{"compound": "Li4VO4F", "space_group": "P21", "method": "DFT-r2SCAN", "magnetization M [μB per atom]": 0.00}
{"compound": "Fe2ZrBr10", "space_group": "No. 12", "method": "r2SCAN+rVV10", "magnetization M [μB per atom]": 0.00}
{"compound": "Ni2ZrTe3", "space_group": "No. 11", "method": "r2SCAN+rVV10", "mass density [g/cm³]": 6.84, "energy above the lowest-energy combination of other phases [meV/atom]": 13, "E_coh per atom [eV atom⁻¹]": 4.47, "DOS(E_F) [per eV per atom]": 0.69}
{"compound": "HoAu3", "space_group": "No. 139", "system": "without spin polarization", "method": "DFT-r2SCAN", "rigidity modulus [GPa]": 24.7, "elastic modulus [GPa]": 69.1}